Simulation summary

r²SCAN+rVV10 gives ScGeSe (space group R-3m, #166) a volumetric mass density of 4.64 g/cm^3, an energy relative to competing phases of 128 meV atom⁻¹, a cohesive energy E<sub>c</sub> of 4.85 eV atom⁻¹ and a total DOS at the Fermi energy of 0.30 per eV per atom.
r²SCAN+rVV10 gives HfSe2Br2 (space group C2/m) a volumetric mass density of 6.09 g/cm^3, an energy relative to competing phases of 16 meV atom⁻¹ and a cohesive energy E<sub>c</sub> of 4.25 eV atom⁻¹.
r2SCAN predicts that the (001) surface of Ru5Ir7 (space group Cm) has a γ<sub>surf</sub> of 3.2 J/m2.
r2SCAN predicts that Er<sub>2</sub>Rh<sub>2</sub>Th<sub>2</sub>HfO<sub>12</sub> (space group C2/m, #12) has a shear modulus of 76 GPa and an E-modulus of 200 GPa.
r2SCAN gives Zr9Re4B (space group P63/mmc) a volumetric mass density of 9.67 g/cm^3, an energy relative to competing phases of 12 meV atom⁻¹, a cohesive energy E<sub>c</sub> of 6.56 eV atom⁻¹ and a total DOS at the Fermi energy of 0.67 per eV per atom.
r²SCANh gives Ca7BeGe16O40 (space group Cm) an enthalpy of formation of -2.2 eV atom⁻¹.
the study of adsorption in HSE06+D4 (starting from r²SCAN's structures) predicts that the Zn<sub>2</sub>GeSe<sub>4</sub>(001) surface (space group I-4, #82) (slab: large) has an adsorption energy E<sub>ads</sub> of CO calculated using HSE06 with the D4 dispersion correction of -0.46 eV.
r2SCAN predicts that the Y<sub>4</sub>Se<sub>3</sub>S<sub>2</sub>(31-2) surface (space group C2/m, #12) has a work function of 2.8 eV.
Measurements on ReTe2 (orthorhombic, Pbca) find a density of 9.712 g/cm³ (X-ray density). r²SCAN+rVV10 predicts that ReTe2 (space group P-1) has a volumetric mass density of 9.40 g/cm^3, an energy relative to competing phases of 60 meV atom⁻¹ and a cohesive energy E<sub>c</sub> of 4.44 eV atom⁻¹.
r²SCAN+rVV10 gives Sb<sub>2</sub>POF<sub>13</sub> (space group P2<sub>1</sub>/c, #14) a volumetric mass density of 3.60 g/cm^3, an energy relative to competing phases of -2 meV atom⁻¹ and a cohesive energy E<sub>c</sub> of 3.92 eV atom⁻¹.
r2SCAN predicts that the Zr<sub>4</sub>Zn<sub>3</sub>(11-23) surface (space group P6/mmm, #191) has a γ<sub>surf</sub> of 1.7 J/m2.
HSE06 gives YNb<sub>2</sub>O<sub>5</sub>N (space group P1, #1) an enthalpy of formation of -2.8 eV atom⁻¹.
derived from a search for surface states (r²SCAN+rVV10) gives InAsSe (space group Pnma, #62) a surface band gap as a percentage of the bulk gap at the semi-local level of 100 %.
the study of adsorption in HSE06+D4 (starting from r²SCAN's structures) predicts that the (111) surface of NiIrSi (space group F-43m) has a HSE06+D4 adsorption energy of hydrogen of -0.66 eV.
the study of a defect (r²SCAN, against HSE06's band edges, with one trapped carrier's self-interaction removed) predicts that a lithium dopant on a zinc site in Zn<sub>3</sub>BeO<sub>4</sub> (space group I-42m, #121) has a dopant E<sub>form</sub> (mid-gap Fermi level) of 0.48 eV.
r²SCAN+rVV10 gives MgRh<sub>3</sub>In<sub>3</sub> (space group R-3m, #166) a V/N of 18 Å3/atom.